## rutile stannic oxide (P42/mnm), Ir atom occupying a Sn lattice site, charge +2, spin 1/2, about D2h symmetry, nucleus: Sn with 6 O at 2.04 to 2.24 Å, 3.77 Å from the atom with the most spin, mean of 4 alike
DD-PBE0 on HSE06 geometries results
remark: the isotropic part lacks core polarization
isotropic ¹¹⁹Sn hyperfine coupling a: 10.9 MHz
axial ¹¹⁹Sn hyperfine coupling b (A∥ = a + 2b): -3.98 MHz

## polar Pca2₁ phase of ZrO2 with 6.25 cat.% Sr and 12.5 cat.% Ta, zero pressure, single Zr26Ta4Sr2O64 SQS realization, uniform (no nucleation or domain walls) switching through the tetragonal phase
r2SCAN+rVV10 results
remark: not checked against measurements; probably an upper bound; the tetragonal structure is distorted
switching barrier: 28.8 meV per formula unit

## ruthenium monosilicide (RuSi) (Pm-3m), Cr_i diffusion
RPBE on r2SCAN geometries results
remark: not checked against measurements
solution energy at the highest saddle (against bulk Cr): 6.37 eV
energy of the true interstitial above the lowest form, where it takes a host atom's site: 0.00 eV

## ordered GeSe0.25S0.75 (P-1), Al atom occupying a Ge lattice site, alloy with ordered site occupancy, 2i crystallographic site with 3 adjacent sulfur atoms, 2.44 Å away on average
r2SCAN+rVV10 with HSE06 band edges results
remark: a charge may not be stable; such peaks were too low in GaN; this method missed its lab check on levels
emission peak if radiative (hole capture at charge -1): 0.43 eV

## amorphous InGaZnO4 (cooled at 270 K/ps), O atom (bonded to 1 Ga and 3 Zn; 3.22 Å from the defect) at an O vacancy with one H 3.6 Å away (charge -1; as H on metal; the missing O was bonded to 2 In and 1 Ga; the metals nearest to the vacant site are Zn at 1.5 Å, In at 1.9 Å, Zn at 2.1 Å, Zn at 2.6 Å and Ga at 3.0 Å)
r2SCAN meta-GGA results
remark: such values missed their lab check; a learned potential made the glass; metals trap two of the electrons, and in HSE06 such forms are almost never as stable as charge +1; includes a lasting rearrangement of the glass
quadrupole coupling C_Q of ¹⁷O: -2.32 MHz
field-gradient asymmetry η: 0.31

## Ir_Rh defect 2.3 Å beneath the Al/Rh-terminated (110) surface of RhAl
rev-vdW-DF2 results
height of Ir above the clean surface's top atoms: -2.25 Å
displacement of Ir from the lattice site: 0.00 Å
distance from Ir to the nearest Al: 2.55 Å
distance from Ir to the nearest Rh: 2.96 Å
Bader charge of Ir: -2.31 e
largest displacement of a host atom: 0.01 Å

## Ga vacancy near the Al2SiO5/GaN(0001) interface, distance from interface 1 3.5 Å, within GaN, (0001) Ga-face in contact with Al2SiO5
HISS results
remark: one site in one model; a metastable level in HSE06; includes a wider rearrangement of the stack; the same calculation in HSE06 missed its lab check
transition level above valence band of GaN (+1/0): 2.52 eV

## gaseous CoCp(C4H6), name: (butadiene)(cyclopentadienyl)cobalt
G0W0@ωB97X-D3(BJ)//ωB97X-D3(BJ) results
remark: not checked against measurements
binding energy of occupied level 19 (counted from the highest, with levels of like energy grouped): 18.0 eV
binding energy of occupied level 20 (counted from the highest, with levels of like energy grouped): 20.3 eV
binding energy of occupied level 21 (counted from the highest, with levels of like energy grouped): 22.5 eV
binding energy of occupied level 22 (counted from the highest, with levels of like energy grouped): 25.5 eV
binding energy of occupied level 23 (counted from the highest, with levels of like energy grouped): 27.1 eV

## zirconium trialuminide (Al3Zr) (I4/mmm), defect pair of a vacancy on the Al sublattice and the N interstitial, vacancy on the 4d Al site, in a hole beside the vacant site, D023 structure
RPBE + defect scattering theory results
remark: not checked against measurements
residual resistivity in the dilute limit (averaged over directions): 36.9 μΩ cm per at.%

## initially clean SrO-ended tetragonal SrTiO3(001) slab in which 7.4 O nm⁻² have each been replaced by 2 Cl, removal of one surface atom as TiCl4(g), 1.21 nm^2 surface supercell
RPBE//r2SCAN+rVV10 results
remark: not checked against measurements; a rebuilt layer, which a real surface needn't reach; an upper bound
removal energy (at the easiest site found, with any ligands taken from the surface): 2.78 eV

## BH3 adsorbed on the (10-15) face of ruthenium with an existing adlayer of 1.8 acac/nm², 1.69 nm² cell, acac: acetylacetonate
RPBE//rev-vdW-DF2 results
remark: the same calculation in rev-vdW-DF2 missed its lab check on clean surfaces; the clean surface's cell may differ in width
change in adsorption energy from the clean surface (positive if weaker): -0.07 eV

## Be-doped Si (Fd-3m, 7.7×10²⁰ cm⁻³, 1.56 at.% substitutional Be), periodic dopants in the neutral charge state, lattice vectors of the r2SCAN-relaxed undoped host, spin-orbit effects omitted
HSE06 on r2SCAN geometries results
remark: not checked against measurements
dopant scattering potential for holes (rms matrix element times cell volume, between states 0.58 Å⁻¹ apart and 0.29 eV from the band edge): 110 eV Å³

## single W adatom on the Zn(0001) surface
r2SCAN+rVV10 results
remark: this method missed its lab check on metal adatoms
adsorption energy from the free atom (negative if bound): -3.088 eV

## HF2⁻ attack on a SiF3-OSi(OH)3 cluster representing SiO2 with Si–O bond rupture in aqueous medium, no additional explicit waters, 1 M etchant, associative pathway
LC-ωPBE-D3(BJ)/SMD//B3LYP-D4 results
remark: this method missed its lab check; the change with temperature is unreliable; with so few waters the barrier may be far off
log10 of the Eyring rate per bond in s⁻¹ (80 °C, 1 mol/L of etchant): 4.2

## a single V adatom on monolayer MoSe2
r2SCAN+rVV10 results
remark: this method missed its lab check on metal adatoms
adsorption energy from the free atom (negative if bound): -1.959 eV

## Al0.75Sc0.25N:Si,C (layered hexagonal, planarity enforced, Si = 2.08% of cations, C = 2.08% of anions), no applied stress, one SQS realization with cell contents Al35Sc12SiCN47
HSE06 on r2SCAN+rVV10 geometries results
remark: not checked against measurements
energy relative to the wurtzite phase: 124.3 meV per formula unit

## gas-phase ion-pair formation e⁻ + LaCl2(NHtBu) → LaCl2⁻ + NHtBu⁺ (rearranged) + e⁻
ωB97M-V//ωB97X-D3(BJ) results
remark: not checked against measurements
thermochemical threshold energy at 0 K: 7.72 eV

## lead sulphide (PbS) (Fm-3m), cleavage fracture on (111) planes, stepped cut, 8.45 Å × 8.45 Å cell with a cell angle of 60°
r2SCAN+rVV10 on r2SCAN geometries results
remark: not checked against measurements; may depend on the slab's thickness
relaxed work of separation (both faces together, for the lowest structure found in r2SCAN): 1.097 J/m²

## reaction Sc(acac)3* → Sc(CH3C(O)CHC(CH2)O)(acac)2* + H* on Al/Sc-terminated Al3Sc(111) precovered with 15.3 Al per nm², 2.03 nm² cell, acac: acetylacetonate
harmonic transition-state theory on RPBE//rev-vdW-DF2 results
remark: the surface itself rearranges; an adsorbed state may be short-lived; the layer rearranges into a higher form than its reference, and a lower one may exist; may be too fast, as any rise to the separated fragments isn't counted; the reactant is unbound in this method, so this means little
log10 of the forward rate constant in s⁻¹ (200 °C): -0.7
log10 of the forward rate constant in s⁻¹ (300 °C): 1.7
log10 of the forward rate constant in s⁻¹ (400 °C): 3.4

## the aqueous cleavage of the Ge-Si bond of Ge(SiH3)2(OH)-SiH3 (a cluster model of SiGe) by water (helped by NH3), 3 further explicit waters, etchant at 1 mol/L, associative path
PBE0-D3(BJ)/SMD//B3LYP-D4 results
remark: this method missed its lab check; in ωB97M-V/SMD it lies below a neighboring minimum, so is no barrier from that side
Gibbs energy of the first transition state relative to the separated reactants (Ge-O forms and H transfer, 25 °C): 41.9 kJ/mol

## dititanium nitride (Ti2N) (P42/mnm), Ga atom occupying a Ti lattice site
r2SCAN meta-GGA results
magnetic moment of Ga: 0 μB
relaxation volume: 0.9 Å³
shortest Ga-N distance: 2.12 Å

## TiSi2 (Fddd), free-standing 1.28 nm diameter [001] nanowire, with a the shortest axis and c the longest, 78 atoms per repeat, as Ti26Si52, 300 K, current along the wire
r2SCAN meta-GGA results
remark: not checked against measurements; partly reconstructed from the ideal cut; magnetic here, unlike the bulk, perhaps spuriously; functionals differ widely on its moments
ballistic conductance (Fermi level shifted by -0.2 eV): 1.77 G₀
ballistic conductance (Fermi level shifted by -0.1 eV): 1.63 G₀
ballistic conductance (Fermi level shifted by +0.1 eV): 1.62 G₀
ballistic conductance (Fermi level shifted by +0.2 eV): 2.59 G₀

## hafnium metal (Hf) (P63/mmc), vanadium on a hafnium site at an I2-type (0001) stacking fault
r2SCAN meta-GGA results
distance from V to its nearest atom (on the site nearest the fault plane): 3.108 Å
distance from V to its nearest atom (far from the fault): 3.019 Å
relaxation volume (far from the fault): -5.9 Å³

## reaction SiCl* + H* → HCl* + Si* on Ni/Si-terminated NiSi(010) (axes b < a < c)
RPBE//rev-vdW-DF2 results
remark: not checked against measurements
reaction energy (each species adsorbed separately): 1.62 eV

## SiH3N(CH3)2/Si-terminated NiSi2(111) with an Cl precoverage of 8.7 nm⁻², cell cross-section 1.15 nm^2
rev-vdW-DF2 results
remark: the surface itself rearranges
C-N bond length within the adsorbate: 1.45 Å
N-Si bond length within the adsorbate: 1.74 Å
longest Si-H bond length within the adsorbate: 1.50 Å

## monoclinic ZrO2 (P21/c), Cl on O's site next to Ta on Zr's site, charge -1, spin 1/2, on the O site with 3 Zr at a mean 2.09 Å, about C1 symmetry, nucleus: Ta with 6 O at 2.09 to 2.32 Å and 1 Cl at 2.39 Å, part of the defect and with the most spin
r2SCAN on HSE06 geometries results
remark: transition-metal guests' couplings missed their lab check; this charge is never the stable one; the orbital term is left out, and may be large; the isotropic part lacks core polarization; in a test radical the isotropic part was over 25% off the all-electron value
axial ¹⁸¹Ta hyperfine coupling b (A∥ = a + 2b): -41.6 MHz

## amorphous oxide with a metal composition of In:Ga:Zn = 2:3:1, Zn atom (bonded to 4 O and 1 H; to 4 O without the defect; 2.03 Å from the defect) at an O vacancy holding one H (charge +1; as H on metal; the missing O was bonded to 2 Ga and 1 Zn; nearest metals Ga at 1.7 Å, Ga at 1.7 Å, Zn at 2.6 Å, Ga at 3.5 Å and Zn at 3.5 Å)
LAK on r2SCAN geometries results
remark: such values missed their lab check; a learned potential made the glass; includes a lasting rearrangement of the glass
quadrupole coupling C_Q of ⁶⁷Zn: -17.3 MHz

## transition state for the gas-phase ligand-exchange reaction InCl3 + BBr3 → InBrCl2 + BBr2Cl, step 1 of 2 on the singlet surface
ωB97X-D3(BJ) results
B-Cl distance (bond that the reaction forms): 2.57 Å
B-Cl Mayer bond order (bond that the reaction forms): 0.30

## gas-phase protolytic ligand exchange between VCl4 and HN(CH3)2 forming V(N(CH3)2)Cl3 and HCl
ωB97X-D3(BJ) results
V-N distance (new bond in the first product): 1.77 Å
V-N Mayer bond order (new bond in the first product): 1.28
Hirshfeld charge on the V in the first product: 0.35 e
H-Cl distance (new bond in the second product): 1.28 Å
H-Cl Mayer bond order (new bond in the second product): 0.99

## bare Re(0001), ordered monolayer of the phosphonic acid C10H6F17O3P (R-PO(OH)2 → RPO3H* + ½ H2, R = 1H,1H,2H,2H-perfluorodecyl)
r2SCAN+rVV10 on rev-vdW-DF2 geometries results
remark: this kind of calculation missed its lab check
packing density with the lowest energy per molecule (out of 2.54, 3.05 and 3.81): 3.81 molecules/nm²

## single Cr adatom at a close-packed step of Ag(100)
transition-state theory on r2SCAN+rVV10 results
remark: this method missed its lab check on barriers
rate per path of descending the step by a hop (25 °C): 23 s⁻¹
rate per path of descending the step by a hop (100 °C): 4200 s⁻¹
rate per path of descending the step by a hop (250 °C): 1.5e+06 s⁻¹
rate per path of descending the step by a hop (400 °C): 4.1e+07 s⁻¹

## monoclinic hafnium dioxide (P21/c), defect pair of a vacancy on the O sublattice and a Lu atom occupying a Hf lattice site, 3-coordinate O site, mean O–Hf bond length 2.08 Å, spin-only moments 0 μB (charge +1) and 1 μB (charge 0), charge 0 in a higher-lying local minimum
r2SCAN meta-GGA results
remark: such barriers missed their lab check, and real ones can be far lower
Marcus capture barrier (electron capture at charge +1): 0.01 eV